First-principles data

Task: estimate the r2SCAN+rVV10 result for ScPS4 (P-1).
Answer: net moment 0.00 μB per atom

Q: What does r2SCAN meta-GGA give for Gd8Al7SbO24 (#2) (remark: the magnetic order is undecided)?
A: The net moment is 0.00 μB per atom.

Task: estimate the r2SCAN meta-GGA result for the strontium calcium beryllium oxide Sr9Ca17BeO27 (#160).
Answer: net moment 0.00 μB per atom

Task: estimate the r2SCANh result for the lutetium indium aluminum phosphide LuIn23Al8P32 (#111).
Answer: net moment 0.00 μB per atom

Q: What does r2SCANh give for zinc-blende InAs (#216)?
A: The net moment is 0.00 μB per atom.

Task: estimate the r2SCAN+rVV10 result for the bismuth scandium selenide BiSc4Se3 (#47).
Answer: net moment 0.00 μB per atom

Q: What does r2SCAN+rVV10 give for NaCl-type CdTe?
A: The net moment is 0.00 μB per atom.

Q: What does r2SCAN+rVV10 give for the barium lanthanum selenide BaLa5Se8 (#82)?
A: The net moment is 0.00 μB per atom.

Q: What does r2SCAN meta-GGA give for K4BaNb5O15 (P4/mmm)?
A: The net moment is 0.00 μB per atom.

Task: estimate the r2SCAN+rVV10 result for YHg intermetallic (#221).
Answer: net moment 0.00 μB per atom

Task: estimate the r2SCAN meta-GGA result for the strontium gallium oxide Sr2Ga2O5 (#61).
Answer: net moment 0.00 μB per atom

Q: What does r2SCAN meta-GGA give for AlB2-type YB2?
A: The net moment is 0.00 μB per atom.

Task: estimate the r2SCAN meta-GGA result for Gd2SiI2 (#166).
Answer: net moment 0.00 μB per atom

Q: What does r2SCAN meta-GGA give for the niobium boride NbB3 (#15)?
A: The net moment is 0.00 μB per atom.

Task: estimate the r2SCAN+rVV10 result for the scandium tungsten carbide Sc5W2C7 (#65).
Answer: net moment 0.00 μB per atom

Q: What does r2SCAN+rVV10 give for the calcium lead telluride CaPbTe2 (#123)?
A: The net moment is 0.00 μB per atom.